The (110) surface of Co2Ni3 (space group I4/mmm) (5.2 Å film) was studied in r2SCAN, where its work function equals 4.73 eV.
Within r2SCAN, a (0001)-oriented Mg2RuIn surface (space group P6_3/mmc) (16.7 Å film) is found to have a work function of 3.28 eV.
The (101) surface of Ta4NbW (space group P4/mmm) (9.3 Å film) was studied in r2SCAN, where its work function equals 3.84 eV.
Within r2SCAN+SOC, a (10-10)-oriented Zr3Pt2AuAl3 surface (space group P-62m) (5.9 Å film) is found to have a work function of 3.57 eV.
Within PBEsol, a (100)-oriented CaPdAuAg surface (space group I-4m2) (4.2 Å film) is found to have a work function of 3.55 eV.
Within PBEsol, a (101)-oriented Ti3Sb surface (space group I4/mcm) (9.3 Å film) is found to have a work function of 3.70 eV.
Within r2SCAN+SOC, a (110)-oriented La5As4Bi surface (space group I4/mmm) (12.4 Å film) is found to have a work function of 3.62 eV.
Within r2SCAN+rVV10, the (110) surface of V4CrIr5 (space group P4/mmm) (7.6 Å film) is found to have a work function of 5.02 eV.
Within HISS, a (010) thin film of Ag5Sn (about 9 Å thick ({110} on the underlying cubic axes), with Cu for the outermost Ag) (remark: doubtful) is found to have a work function of 4.19 eV.
a (001)-oriented HfTi2Sb surface (space group Cmcm) (7.8 Å film) was studied in r2SCAN+SOC, where its work function equals 4.00 eV.
The (10-10) surface of MnGe (space group P6/mmm) (11.6 Å film) was studied in r2SCAN, where its work function equals 4.47 eV.
Within r2SCAN, a (110)-oriented Ni4Zn surface (space group I4/m) (11.8 Å film) is found to have a work function of 4.37 eV.
a (10-10)-oriented Hf3Pt2NiAl3 surface (space group P-62m) (18.3 Å film) was studied in optPBE-vdW, where its work function equals 4.25 eV.
Within PBEsol, the (110) surface of Hf3TaNi2 (space group Fmm2) (8.8 Å film) is found to have a work function of 4.01 eV.
a (110)-oriented MgScHfFe surface (space group P4mm) (8.6 Å film) was studied in r2SCAN, where its work function equals 3.80 eV.
Within N12, the (11-20) surface of WTiSi2C4 (space group P3m1) (7.9 Å film) is found to have a work function of 3.97 eV.
Within HSE06, a (010)-oriented Pd5Se surface (space group C2/m) (10.8 Å film) is found to have a work function of 5.09 eV.
Within HSEsol+SOC, a (001) thin film of Ca4LaSe5 (about 15 Å thick ({100} on the underlying cubic axes), with Zn for the outermost Ca) (remark: doubtful) is found to have a work function of 5.23 eV.
Within PBEsol, a (100)-oriented YZrGe surface (space group P4/nmm) (16.5 Å film) is found to have a work function of 3.48 eV.
a (001)-oriented Ti5Co6Cu surface (space group Immm) (12.1 Å film) was studied in HSE06, where its work function equals 4.57 eV.
a (110)-oriented CoSn4 surface (space group Ccce) (8.2 Å film) was studied in HSEsol, where its work function equals 4.44 eV.
Within PBEsol, a (11-20)-oriented Ta2TiSiC4 surface (space group P3m1) (6.5 Å film) is found to have a work function of 3.87 eV.
Within r2SCAN, a (110)-oriented Y2RuNi surface (space group Fm-3m) (9.5 Å film) is found to have a work function of 3.47 eV.
Within r2SCAN, a (10-10)-oriented La2RuCo3 surface (space group P6_3/mmc) (8.9 Å film) (remark: doubtful) is found to have a work function of 2.23 eV.